First-principles data

Q: What does r2SCAN give for La2NiAg (P4/mmm, #123)?
A: The Ag 4d electron count per atom (filled states) is 9.7 and the silver 4d band centre (filled states only, Fermi level at zero) is -5.07 eV.

Task: estimate the r2SCAN result for SrSc2In2 (P4/mbm, #127).
Answer: first-neighbor distance r(Sc–Sc) 3.03 Å, distance between the nearest scandium and indium atoms 3.06 Å and first-neighbor distance r(Sr–Sr) 3.26 Å

Task: estimate the r2SCAN result for KTlZrF6 (P-31c, #163).
Answer: E_form -3.38 eV/atom

Task: estimate the r2SCAN result for Fe5Pt (P4/mmm, #123).
Answer: μ_0M 2.27 T and spin polarization ratio at the Fermi level -52 %

Task: estimate the r2SCAN result for Y2Ni2Ag3 (Cmmm, #65).
Answer: reflectance at 450 nm 57 %, reflectance at 550 nm 52 %, reflectance at 633 nm 57 % and reflectance at 650 nm 58 %

Q: What does HSE06 give for BeSiSb2 (I-42d, #122)?
A: The calculated minimum vertical gap between the valence and conduction bands is 1.33 eV, the calculated band gap with SOC is 0.73 eV and the calculated smallest same-k valence-to-conduction gap with SOC is 1.14 eV.

Task: estimate the r2SCAN+rVV10 result for C24H38N2O4 (P-1, #2).
Answer: E_form -0.26 eV/atom

Task: estimate the r2SCAN+rVV10 shifted to the HSE06 gap result for C26H37ClO6SSi (P1, #1).
Answer: refractive index at 589 nm in a direction 32° from the b axis 1.64, refractive index (589 nm, 32° from c) 1.70 and 589 nm refractive index along an indicatrix axis inclined at 57° to a 1.70

Q: What does r2SCAN give for Mn6Co5Ge (Cmmm)?
A: The electric field gradient (EFG) V_zz at germanium nuclei is 0.56 ×10²¹ V/m², the quadrupole asymmetry parameter for germanium is 0.81, the magnitude of e²qQ/h at the Ge site is 2.65 MHz and the highest nuclear quadrupole resonance frequency of germanium is 0.418 MHz.

Q: What does r2SCAN+rVV10 give for C14H18Br4GeN2 (C2/m, #12)?
A: The linear pressure coefficient of E_g is -40.3 meV/GPa, the calculated change in band gap per unit volumetric strain is 0.53 eV, the calculated a_V (lowest direct gap) is 0.53 eV and the hydrostatic bulk modulus is 13.2 GPa.

Q: What does r2SCAN+U give for NiFe2V3(PO4)6 (P1, #1)?
A: The electron density-of-states effective mass is 19 m0, the conduction band effective density of states N_c at 300 K is 2e+21 cm⁻³, the energy offset of the next same-spin conduction band is 0.00 eV, the energy separation to the opposite-spin conduction band minimum is 0.00 eV, the density-of-states mass m_d* for holes is 15 m0 and the effective density of states for holes at T = 300 K is 1.5e+21 cm⁻³.

Q: What does r2SCAN give for Na3Li2AtO6 (C2/m, #12)?
A: The distance between the nearest astatine and oxygen atoms is 2.00 Å, the distance between the nearest lithium and oxygen atoms is 2.19 Å and the distance between the nearest sodium and oxygen atoms is 2.32 Å.

Q: What does r2SCAN+rVV10 give for Sr3Ag2Sb4 (C2/m, #12)?
A: The N_4d(E_F) of Sr in states/(eV·Sr atom) is 0.032, the N_4d(E_F) of Ag in states/(eV·Ag atom) is 0.014, the N_5s(E_F) of Sb in states/(eV·Sb atom) is 0.005 and the N_5p(E_F) of Sb in states/(eV·Sb atom) is 0.087.

Q: What does r2SCAN give for Li6OsO6 (R-3)?
A: The net magnetic moment μ is 0.00 μB per atom.

Q: What does r2SCAN+rVV10 give for CsInCl2F2 (P4/mmm)?
A: The electron density-of-states effective mass is 0.44 m0, the conduction band effective density of states N_c at 300 K is 7.2e+18 cm⁻³, the splitting between the lowest and second-lowest conduction bands is 2.47 eV, the hole eff. mass is 5.6 m0, the density-of-states mass m_d* for holes is 15 m0 and the effective density of states for holes at T = 300 K is 1.4e+21 cm⁻³.

Q: What does r2SCAN give for Rh4Sb3Te5 (R3, #146)?
A: The N_4d(E_F) of Rh in states/(eV·Rh atom) is 0.49, the N_5s(E_F) of Sb in states/(eV·Sb atom) is 0.064, the N_5p(E_F) of Sb in states/(eV·Sb atom) is 0.19, the N_5s(E_F) of Te in states/(eV·Te atom) is 0.057 and the N_5p(E_F) of Te in states/(eV·Te atom) is 0.27.

Task: estimate the r2SCAN result for Hf2PdGa (P4/mmm, #123).
Answer: avg. Bader charge (Hf) 1.18 e, avg. Bader charge (Pd) -1.30 e and avg. Bader charge (Ga) -1.06 e

Task: estimate the r2SCAN result for Zr4TcZn3 (P4/mmm, #123).
Answer: unscreened intraband plasma energy 3.00 eV, lowest principal unscreened plasma frequency 2.02 eV, energy of the lowest plasmon mode 15.45 eV, fraction of incident sunlight absorbed by an opaque specimen 46 %, light transmittance τ_v of a 10 nm layer 18 % and spectral width of the hyperbolic regime 0.00 eV

Task: estimate the r2SCAN result for orthorhombic cadmium stannate.
Answer: elastic modulus c44 59.3 GPa, elastic modulus c55 26.5 GPa and elastic modulus c66 65.2 GPa

Q: What does r2SCAN+rVV10 give for PrAgSb2 (P4/nmm, #129)?
A: The unscreened intraband plasma energy is 4.56 eV, the lowest principal unscreened plasma frequency is 1.55 eV, the energy of the lowest plasmon mode is 14.19 eV, the fraction of incident sunlight absorbed by an opaque specimen is 47 %, the light transmittance τ_v of a 10 nm layer is 29 % and the spectral width of the hyperbolic regime is 0.55 eV.

Task: estimate the r2SCAN result for Sr3Ni2Sn4 (C2/m, #12).
Answer: mean imaginary part of the interband dielectric function from 800 to 2500 nm 24

Task: estimate the r2SCAN+rVV10 shifted to the HSE06 gap result for C14H10CuN2O8 (P-1, #2).
Answer: static index of refraction (electronic only) 1.80, ε_∞ 3.23, index of refraction at 589 nm 1.84, long-wavelength Δn 0.506, birefringence (λ = 589 nm) 0.558 and ν_d 24

Q: What does r2SCAN give for ScCuBi2 (P4/nmm, #129)?
A: The absorption cross section per particle volume (C_abs/V) for a small sphere immersed in water, 400 to 700 nm is 13 μm²/μm³ and the absorption cross section per particle volume (C_abs/V) for a small sphere immersed in water, 700 to 1350 nm is 3.9 μm²/μm³.

Q: What does r2SCAN give for Sc5HfP6 (C2/m, #12)?
A: The elastic modulus c46 is 19.8 GPa.

Task: estimate the r2SCAN+U+rVV10 result for NH4Fe(SO4)2 (R3).
Answer: calculated E_gap 2.63 eV

Q: What does r2SCAN+rVV10 give for AgTa4Se6S2 (C2/m)?
A: The N_4d(E_F) of Ag in states/(eV·Ag atom) is 0.053, the N_5d(E_F) of Ta in states/(eV·Ta atom) is 0.80, the N_4p(E_F) of Se in states/(eV·Se atom) is 0.11 and the N_3p(E_F) of S in states/(eV·S atom) is 0.15.

Q: What does r2SCAN+rVV10 give for La3NTe3 (P2_1/c, #14)?
A: The Bader volume averaged over La sites is 23.2 Å³, the Bader volume averaged over N sites is 16.1 Å³ and the Bader volume averaged over Te sites is 46.6 Å³.

Q: What does r2SCAN give for BiPtTeO6 (P-31c)?
A: The distance between the nearest tellurium and oxygen atoms is 2.01 Å, the distance between the nearest platinum and oxygen atoms is 2.05 Å and the distance between the nearest bismuth and oxygen atoms is 2.40 Å.

Task: estimate the r2SCAN+U result for Sr3CoNb2O9 (C2/m, #12).
Answer: largest on-site spin moment (sphere-integrated) 2.61 μB

Task: estimate the r2SCAN result for Sr2Ni4GeP3 (P-4m2).
Answer: bulk modulus K 109 GPa

Q: What does HSE06 give for C11H23FeN2SSi2 (P-1, #2)?
A: The calculated minimum vertical gap between the valence and conduction bands is 3.25 eV.

Task: estimate the r2SCAN result for Mo2CoNi6 (C2/m, #12).
Answer: ρλ along the worst axis 19.2 ×10⁻¹⁶ Ω m²